DFT results

crystal & system & theory & remark & activation barrier (from the adsorbed state) [eV] & transition-state energy (relative to the separated reactants) [eV] & reverse barrier (from the adsorbed products) [eV] & overall barrier (largest rise from any state to a later one, desorption included) [eV] \\
\hline
OH-terminated α-cristobalite SiO$_2$(101), 4.9 single SiOH/nm² & reaction O-Cu(dmap)* + H2O → O-Cu(OH)* + Hdmap (co-reactant's ligand exchange; following O-H* + Cu(dmap)2 → O-Cu(dmap)* + Hdmap; the grafted Cu is bonded to one O and one OH of the surface; dmap = 1-dimethylamino-2-propoxo), 1.63 nm² surface cell & HSE06-D3(BJ)//r²SCAN+rVV10 with a ωB97M-V cluster correction & r2SCAN+rVV10 missed its lab check on barriers; the reference surface relaxed to a lower form & 0.99 & 0.28 & 0.36 & 2.12 \\